formula, symmetry, theory, cell parameter a [angstrom], lattice constant b [angstrom], unit-cell edge length c [angstrom], density ρ [g/cc], mean nearest-neighbor separation [angstrom], conventional unit cell angle β [degrees]
PbN3Cl, #11, r2SCAN meta-GGA, 5.419, 4.240, 7.591, 5.520, 1.847, 100.9
NbW2S3Te2Se, #8, r2SCAN+D3(BJ), 13.24, 3.374, 10.22, 7.651, 2.486, 122.1